First-principles data

compound  symmetry  case  functional  remark  result
GaCl3 adsorbate on a clean TiN(100) substrate  -  coverage 0.86 per nm², reacted: split into GaCl (on Ti) and 2 × Cl (on Ti), 2 Ga-Cl bonds opened  vdW-DF2  the same calculation in r2SCAN+rVV10 missed its lab check; counts from the monomer, though the vapour can be largely dimers; other products may be lower  reaction energy for chemisorption from the gas, with reaction at the surface (negative = exothermic) -3.82 eV
MoAl5  R-3c  single Al self-diffusion hop by the vacancy mechanism, diffusion step of 2.79 Å between crystallographically equivalent Al sites, Wyckoff position 18e, displacement -0.66, -0.34, 0 in lattice coordinates  LAK + a wind-force scattering model  the same calculation in r2SCAN missed its lab check; its sign is often wrong in transition metals  K (= Z*_w·ρ, j ∥ jump direction, negative along the electron flow) -29 uOhm cm
glassy In2O3  -  O atom (bonded to 4 In; 3.59 Å from the defect) at an O vacancy holding one H (charge -1; as H on metal; the missing O was bonded to 3 In; nearest metals In at 1.4 Å, In at 1.9 Å, In at 2.3 Å, In at 3.1 Å and In at 3.8 Å)  r2SCAN meta-GGA  such values missed their lab check; a learned potential made the glass; metals trap two of the electrons, and in HSE06 such forms are almost never as stable as charge +1  ¹⁷O QCC (C_Q) 2.49 MHz; electric field gradient asymmetry parameter 0.09
gas-phase reaction Si(CH3)2(N(CH3)2)2 + SiCl(OSiH3)3 → SiCl(CH3)2(N(CH3)2) + Si(OSiH3)3(N(CH3)2)  -  second reactant: a molecular model of a chloride; surface modeled: silica  transition-state theory with Eckart tunneling on PBE0-D3(BJ)//ωB97X-D3(BJ)  not checked against measurements; part of the path wasn't followed, so the barrier may be higher  log₁₀ of the rate coefficient in cm³ molecule⁻¹ s⁻¹ at 100 °C in the high-pressure limit -32.1; log₁₀ of the rate coefficient in cm³ molecule⁻¹ s⁻¹ at 200 °C in the high-pressure limit -29.2; log₁₀ of the rate coefficient in cm³ molecule⁻¹ s⁻¹ at 300 °C in the high-pressure limit -27.2; log₁₀ of the rate coefficient in cm³ molecule⁻¹ s⁻¹ at 400 °C in the high-pressure limit -25.8
free-standing α-PbO2-type (Pbcn) SnO2(110) slab with 3 cation layers  -  clean slab, indexed to a 4.7 × 5.7 × 5.2 Å bulk cell  PBEsol on r2SCAN+rVV10 geometries  not checked against measurements  surface energy σ (mean of both faces) 1.34 J/m^2; excess energy over the rutile-type (P42/mnm) bulk crystal 583.8 meV per cation; bulk energy of the corresponding polymorph with respect to rutile (P42/mnm) 42.4 meV per cation; magnitude of the vacuum-level step across the film 0.00 eV
low-density amorphous InGaZnO4 (4.75 g/cm³)  -  O atom (bonded to 1 In and 2 Ga; 2.49 Å from the defect) at interstitial H (charge -1; as H on metal; nearest metals Zn at 1.6 Å, In at 2.1 Å, Zn at 2.1 Å, Ga at 3.0 Å and In at 3.2 Å)  HSE06 on r2SCAN geometries  such values missed their lab check; a learned potential made the glass; usually not the lowest form at this charge  ¹⁷O QCC (C_Q) 5.16 MHz
a 5-layer stack of WSe2 in AbA CaC AcA CaC AcA stacking  -  sites lettered from the bottom, anions in capitals  DFT-LDA  not checked against measurements  fixed lattice constant (a = a_monolayer) 3.252 angstrom; change in electrostatic potential from the bottom vacuum to the top vacuum 66.2 mV; out-of-plane 2D polarization (positive upward) 0.586 pC/m
CH2CHCCH_ads on molybdenum (110)  -  -  rev-vdW-DF2  -  shortest C–Mo bond length between adsorbate and surface 2.17 angstrom; shortest H–Mo bond length between adsorbate and surface 2.07 angstrom; length of the longest C-H bond within the adsorbed species 1.15 angstrom; maximum C–C bond distance in the adsorbate 1.48 angstrom
the gas-phase dissociative ionization e⁻ + CuCp(C2H4) → CuCp⁺ + C2H4 + 2 e⁻  -  -  B2GP-PLYP-D3(BJ)//ωB97X-D3(BJ)  not checked against measurements  thermochemical reaction threshold ΔE(0 K) 9.49 eV
Ge-doped tetragonal Hf0.5Zr0.5O2 (P42/nmc) with 25% of the cation sites substituted  -  cell and ions relaxed to zero stress, single Hf12Zr12Ge8O64 SQS cell  HSE06 hybrid DFT  the same calculation in r2SCAN+rVV10 missed its lab check; the tetragonal cell is distorted, and is tetragonal only on average; the cell is held, and may deform if free  one third of the trace of the static dielectric tensor at fixed strain 26.0; minimum principal value of the static relative permittivity tensor at fixed strain 16.8; intermediate principal value of the clamped static dielectric tensor 28.0; largest principal static dielectric constant at fixed strain 33.2
gas-phase reaction HfCl4 → HfCl3 + Cl  -  -  a collision-limit estimate on r2SCAN-D4//PBE0-D3(BJ) with Lindemann falloff  not checked against measurements  upper-limit log10 k (k in s⁻¹) at 300 °C with 100 Pa of N2 as bath gas -28.9
β-trisilicon tetranitride  P63/m  V_N–O_N pair, global-minimum configuration found for each charge state  DD-r2SCAN  the pair may not be bound; not checked against measurements  relaxation volume at charge +2, Fermi level at the top of the valence band -2.2 Å³; relaxation volume of the defect with charge +2, electron chemical potential at the CBM 2.3 Å³; dE_f/dε_∥ ((001) biaxial strain, tension positive, charge state +2, E_F = E_VBM) -105 meV/%; strain sensitivity of the defect formation energy under [100] uniaxial tensile stress, signed minimum over orientations (q = +2, Fermi level at VBM) -103 meV/%; max. dE_f/dε over orientations (uniaxial stress ∥ [100], tensile ε > 0, q = +2, E_F = E_VBM) 63 meV/%